{"formula": "gas-phase dissociative ionization e⁻ + n-C3F7OCF=CF2 → CF2CFOCF2CF2 + CF3⁺ + 2 e⁻", "case": "parent molecule: perfluoro(propyl vinyl ether)", "xc": "ωB97M-V//ωB97X-D3(BJ)", "thermochemical threshold energy at 0 K [eV]": 12.92}
{"formula": "the gas-phase dissociative electron attachment e⁻ + AlMe2(GeH3) → AlMe(GeH3) + CH3⁻", "xc": "ωB97M-V//ωB97X-D3(BJ)", "remark": "not checked against measurements", "thermochemical threshold energy at 0 K [eV]": 3.49}
{"formula": "dissociative electron ionisation of isolated AlH(OSiH3) (products: AlH, rearranged SiH3O⁺, 2 e⁻)", "xc": "CCSD(T)//ωB97X-D3(BJ)", "remark": "not checked against measurements", "thermochemical threshold energy at 0 K [eV]": 10.50}
{"formula": "gas-phase dissociative electron attachment e⁻ + GaH2(OiPr) → GaH2 + OiPr⁻", "xc": "PBE0-D3(BJ)//ωB97X-D3(BJ)", "remark": "not checked against measurements", "thermochemical threshold energy at 0 K [eV]": 2.26}
{"formula": "dissociative attachment process e + SiF3Cl → F⁻ + SiF2Cl in the gas phase", "xc": "PBE0-D3(BJ)//ωB97X-D3(BJ)", "remark": "not checked against measurements", "thermochemical threshold energy at 0 K [eV]": 3.40}
{"formula": "Ag⁺ production in the gas phase through e⁻ + AgH → Ag⁺ + H + 2e⁻", "xc": "B2GP-PLYP-D3(BJ)//ωB97X-D3(BJ)", "remark": "not checked against measurements", "thermochemical threshold energy at 0 K [eV]": 9.71}
{"formula": "the gas-phase dissociative ionization e⁻ + HfCl3(OSiH3) → HfCl3 + SiH3O⁺ (rearranged) + 2 e⁻", "xc": "CCSD(T)//ωB97X-D3(BJ)", "remark": "not checked against measurements", "thermochemical threshold energy at 0 K [eV]": 12.33}
{"formula": "the gas-phase dissociative ionization e⁻ + SiF4 → SiF3⁺ + F + 2 e⁻", "xc": "ωB97M-V//ωB97X-D3(BJ)", "remark": "not checked against measurements", "thermochemical threshold energy at 0 K [eV]": 16.02}